{"compound": "AlN(0001) with a mixed 3:1 NH2:NH3 termination, one group on every top Al atom", "system": "reaction N-H* + MoO2(acac)2 → N-MoO2(acac)* + Hacac (MoO2(acac)2 = bis(acetylacetonato)dioxomolybdenum), 1.00 nm² cell, gas at 10 Pa", "method": "transition-state theory on ωB97M-V//r2SCAN+rVV10", "remark": "r2SCAN+rVV10 missed its lab check on sticking probabilities; a higher saddle may lie on the way; an unconfirmed saddle; an upper limit; crowded by its periodic images; from a constrained structure, not a true saddle; the polar slab has an unscreened field", "Arrhenius activation energy of the reaction from the adsorbed state (250 °C) [eV]": 1.90, "log10 of the rate constant of the reaction from the adsorbed state in s⁻¹ (250 °C)": -6.6}
{"compound": "(Sc, Ta) co-doped monoclinic HfO2 (P21/c) with 3.12% Sc and 3.12% Ta on the cation sites", "system": "stress-free, one quasi-random Hf30ScTaO64 cell", "method": "r2SCAN+rVV10", "effective coordination number of O": 3.4, "mean bond length of O [Å]": 2.123}
{"compound": "gadolinium-doped wurtzite GaN (16.7% of cation sites)", "system": "(0001) film at +1% biaxial strain, one quasi-random Ga40Gd8N48 cell", "method": "DFT-PBEsol", "remark": "not checked against measurements", "longitudinal sound speed along c at open circuit [km/s]": 6.48}
{"compound": "α-cristobalite SiO2(101) surface with 4.9 single silanol groups per nm²", "system": "N atom (in C8H20MoN3; bonded to C and Mo; accepting an H bond from O; one of 2 alike) of the adsorbed product of the step O-Mo(NtBu)2(NMe2)* + NH3 → O-Mo(NtBu)2(NH2)* + HNMe2 (earlier: Mo(NtBu)2(NMe2)2 binds at O-H and loses NMe2 as HNMe2), coverage 0.61 per nm²", "method": "r2SCAN on r2SCAN+rVV10 geometries", "remark": "the product may have lower forms", "Bader charge of N (ground state) [e]": -1.13, "Bader charge of N (with the core hole, counting its charge) [e]": -1.05, "adsorbate's gain of Bader electrons with the core hole (which overstates the charge transfer)": 0.19, "range of the initial-state N 1s shifts over the like atoms (highest less lowest) [eV]": 0.35}
{"compound": "otherwise H-covered Si(110)", "system": "band of the Si-H stretch of SiH bonded to Si (one mode per cell) at the reacting site after the step SiH2Cl* → SiH* + HCl(g) (at two bonded surface atoms (Si-SiH2Cl and Si-H)), 1.3 nm² cell", "method": "DFT-PBEsol", "remark": "not checked against measurements; the product may have lower forms", "infrared intensity (per cell, field normal to the surface) [km/mol]": 6.1}
{"compound": "CHCHCCH* → CHCHC* + CH* on Al-terminated θ-CuAl2(001)", "method": "RPBE//rev-vdW-DF2", "activation barrier from the adsorbed reactant [eV]": 1.38}
{"compound": "gas-phase reaction SiH3(NHEt) → SiH3(NH2) + C2H4", "method": "PBE0-D3(BJ)", "remark": "not checked against measurements", "reaction enthalpy at 298 K [kJ/mol]": 80.6, "reaction entropy at 298 K and 1 bar [J/(mol K)]": 150}
{"compound": "Σ77 (8-23)[11-2] symmetric tilt grain boundary in fcc Rh", "method": "RPBE", "remark": "the same calculation in r2SCAN missed its lab check; a lower structure may exist; may depend on the cell's size", "grain boundary energy [J/m²]": 1.278}
{"compound": "the gas-phase reaction Ti(NEtMe)4 → TiH(NEtMe)3 + MeN=CHMe", "method": "transition-state theory on ωB97M-V//PBE0-D3(BJ)", "remark": "not checked against measurements", "log10 of the high-pressure rate constant in s⁻¹ (200 °C)": -8.1, "log10 of the high-pressure rate constant in s⁻¹ (300 °C)": -4.5, "log10 of the high-pressure rate constant in s⁻¹ (400 °C)": -1.9}
{"compound": "zinc blende GaN doped with Si on 18.8% of cation sites, charge-compensated by cation vacancies on 6.25% of cation sites", "system": "stress-free, one quasi-random Ga36Si9N48 cell", "method": "r2SCAN+rVV10", "remark": "not checked against measurements", "lattice constant a [Å]": 4.419}
{"compound": "gas-phase reaction e + Nb(OH)3 → OH⁺ + Nb(OH)2 + 2e", "method": "CCSD(T)//ωB97X-D3(BJ)", "remark": "not checked against measurements; a ground state's spin is unsure", "thermochemical threshold energy at 0 K [eV]": 17.51}
{"compound": "the gas-phase reaction ZnCp2 → ZnCp + Cp", "method": "a collision-limit estimate on r2SCAN-D4//PBE0-D3(BJ)", "remark": "not checked against measurements", "log10 of an upper bound on the high-pressure rate constant in s⁻¹ (200 °C)": -7.3, "log10 of an upper bound on the high-pressure rate constant in s⁻¹ (300 °C)": -2.7, "log10 of an upper bound on the high-pressure rate constant in s⁻¹ (400 °C)": 0.5}
{"compound": "3-atom Pt cluster on the Ag(111) surface", "system": "lowest form found, unreacted with the surface", "method": "DFT-PBEsol", "remark": "the same calculation in r2SCAN+rVV10 missed its lab check; the program warned about an electronic state", "binding energy per atom against free atoms (positive if bound) [eV]": 4.86}
{"compound": "baddeleyite-type HfO2", "system": "C atom occupying an O lattice site adjacent to an interstitial H atom, on the O site with 3 Hf neighbours at a mean 2.08 Å, net spin 1 μB at charge +2 and 0 μB at charge +1", "method": "DD-r2SCAN", "remark": "it has rearranged away from the named sites; one charge is never the lowest (negative U); such values missed their lab check", "emission width at 0 K (electron capture at charge +2) [eV]": 0.54}
{"compound": "splitting of a free SbOBr3 molecule into neutral SbBr3 and O fragments", "method": "r2SCAN-D4//ωB97X-D3(BJ)", "remark": "not checked against measurements", "bond dissociation energy at 0 K [eV]": 2.49}
{"compound": "electron-attachment-induced cleavage of vapor-phase TaHF into neutral TaF and the atomic hydrogen anion", "method": "CCSD(T)//ωB97X-D3(BJ)", "remark": "not checked against measurements; a ground state's spin is unsure; spin-contaminated", "thermochemical threshold energy at 0 K [eV]": 1.93}
{"compound": "hydrogenated amorphous silicon carbide (SiC:H) with 42% H (modelled as Si40C44H60)", "system": "one HCl molecule, at one cell's bottleneck, centred 1.82 Å from the nearest atom of the undisturbed glass, closest contact H to H 1.23 Å", "method": "r2SCAN on r2SCAN+rVV10 geometries", "remark": "not checked against measurements; the glass is a bond-switching model; for the intact gas, which may also react with the glass; a lower path may be missing", "barrier to permeation (highest point of the easiest path through the glass, relative to the free gas) [eV]": 1.40, "barrier to diffusion (highest point of the easiest path through the glass, relative to the lowest site) [eV]": 1.44}
{"compound": "zincblende GaP", "system": "N atom occupying a P lattice site, neutral", "method": "DFT-r2SCAN", "on-site force constant of N (in any direction) [eV/Å²]": 12.2}
{"compound": "rock salt Al0.83Sc0.17N with Gd on 16.7% of the cation sites", "system": "stress-free, one quasi-random Al32Sc8Gd8N48 cell", "method": "DFT (LDA)", "remark": "not checked against measurements", "lattice constant a [Å]": 4.294}
{"compound": "clean amorphous InGaZnO4 surface", "system": "surface In atom (bonded to 3 O, and to C of the adsorbate; 0.5 Å below the adsorbate-free surface's top heavy atom) beside reacted ZnEt2 (split into C2H5Zn (on O) and C2H5 (on In)), coverage 0.86 per nm²", "method": "r2SCAN ΔSCF on r2SCAN+rVV10 geometries", "remark": "its lab check passed, but had no case like this; one small patch, and a learned potential made the glass; other products may be lower", "core-level In 3d5/2 binding-energy shift (relative to the substrate's own line) [eV]": -0.20, "initial-state part of the In 3d5/2 shift (relative to the substrate's own line) [eV]": -0.26, "final-state (screening) part of the In 3d5/2 shift (relative to the substrate's own line) [eV]": 0.06}
{"compound": "bare RuAl(110)", "system": "Cl atom (in Cl4Mo; bonded to Mo, and to Al and Ru of the surface) of reacted MoCl5 (split into Cl4Mo (on Al and Ru) and Cl (on Al and Ru)), coverage 1.00 per nm²", "method": "PBEsol ΔSCF on r2SCAN+rVV10 geometries", "remark": "its lab check passed, but had no case like this; other products may be lower", "core-level Cl 2p3/2 binding energy (from the Fermi level, calibrated to one measured line) [eV]": 198.85}
{"compound": "amorphous In-Ga-Zn oxide (In:Ga:Zn = 1:1:2)", "system": "Zn atom (neighbours O at 1.94, 1.97, 1.99 and 2.08 Å; nearest metal Ga at 2.77 Å; 3.69 Å from the defect) at an O vacancy (charge +1; the missing O was bonded to 2 In and 1 Ga; nearest metals Ga at 1.8 Å, In at 2.2 Å, In at 2.2 Å, Ga at 3.3 Å and Ga at 3.5 Å)", "method": "DFT-r2SCAN", "remark": "a learned potential made the glass; it may ionize in a larger cell; this form is never the stable one in HSE06", "net s spin on the atom (in its PAW sphere) [electrons]": 0.005, "net p spin on the atom (in its PAW sphere) [electrons]": 0.001, "net d spin on the atom (in its PAW sphere) [electrons]": 0.001}
{"compound": "amorphous In-Ga-Zn oxide (In:Ga:Zn = 3:1:1)", "system": "O atom (bonded to 2 In, 1 Ga and 1 Zn; 3.43 Å from the defect) at an O vacancy (charge 0; the missing O was bonded to 2 In and 1 Zn; nearest metals In at 2.0 Å, Zn at 2.1 Å, In at 2.6 Å, In at 2.7 Å and Ga at 3.4 Å)", "method": "HSE06 on r2SCAN geometries", "remark": "such values missed their lab check; a learned potential made the glass; it may ionize in a larger cell", "quadrupole coupling C_Q of ¹⁷O [MHz]": 2.82}
{"compound": "gas-phase reaction Ru(CO)4 → Ru(CO)3 + CO", "method": "a collision-limit estimate on PBE0-D3(BJ)", "remark": "not checked against measurements", "log10 of an upper bound on the high-pressure rate constant in s⁻¹ (200 °C)": -1.1, "log10 of an upper bound on the high-pressure rate constant in s⁻¹ (300 °C)": 2.2, "log10 of an upper bound on the high-pressure rate constant in s⁻¹ (400 °C)": 4.6}
{"compound": "aqueous cleavage of the Si-N bond of Si(NH2)2-NH in the ring Si(NH2)2NH(SiH2NH) (a cluster model of silicon nitride) by F⁻", "system": "3 further explicit waters, etchant at 1 mol/L, associative path", "method": "B3LYP-D4/C-PCM", "remark": "this method missed its lab check; ωB97M-V's Si-N barriers are far below those from measured etch rates", "Gibbs energy rise at 25 °C (between the two points that set ωB97M-V's barrier) [kJ/mol]": 63.2}
{"compound": "the gas-phase reaction InH2(NMe2) → InH3 + MeN=CH2", "method": "ωB97M(2)//PBE0-D3(BJ)", "remark": "not checked against measurements", "reaction enthalpy at 298 K [kJ/mol]": 115.6}
{"compound": "water molecule taken up intact or as two OH groups by an amorphous oxide of indium, gallium and zinc in the atomic ratio 10:1:1", "system": "at a site beside a void where it rests at charge 0 as two hydroxyls, with O bonded to In at 2.26 Å, In at 2.32 Å, In at 2.33 Å, and O bonded to In at 2.15 Å, In at 2.18 Å", "method": "DFT-r2SCAN", "remark": "a learned potential made the glass; not checked against measurements, and a related check on crystals missed; one site in one model", "energy as two hydroxyls less that as the whole molecule [eV]": -0.98}
{"compound": "zinc-blende SiGe", "space_group": "F-43m", "system": "C on Si's site next to interstitial H, an ordered alloy, charge 0, spin 1/2, about C3v symmetry, nucleus: Ge with 4 Si at 2.39 to 2.40 Å, 3.65 Å from the atom with the most spin, mean of 3 alike", "method": "PBEsol on HSE06 geometries", "net spin on the atom (in its Voronoi cell) [electrons]": 0.032}
{"compound": "breakdown of CH2N(CH2)CH2C(CH2)O already adsorbed on copper (111) into CH2C(CH2)O* and CH2NCH2*", "method": "r2SCAN+rVV10//rev-vdW-DF2", "remark": "not checked against measurements", "reaction energy (each species adsorbed separately) [eV]": -0.34}
{"compound": "gas-phase dissociation AlMe(O2CH)⁻ (rearranged) → AlMe + O2CH⁻", "method": "ωB97M-V//ωB97X-D3(BJ)", "remark": "not checked against measurements", "dissociation energy at 0 K [eV]": 1.81}
{"compound": "bare Mo(110)", "system": "Mo(C6H6)2 adsorbed on a full inhibitor layer of aniline (bound by aniline → C6H6N* + ½ H2; 2.6 per nm²), 1.54 nm² cell", "method": "r2SCAN+rVV10", "remark": "not checked against measurements; a structure isn't fully relaxed", "molecular adsorption energy (negative if bound) [eV]": -0.65}
{"compound": "bcc W(001)/F/bcc W(001) junction with 8.3 F atoms per nm²", "system": "listed from the bottom up, close-packed rows parallel", "method": "LAK + Landauer transport", "remark": "the same calculation in r2SCAN missed its lab check on sharp joins of pure metals; an idealized interface", "specific resistance [fΩ m²]": 1.95, "mean electron reflection probability [%]": 60.2, "Landauer conductance per area [×10¹⁵ S/m²]": 0.3086}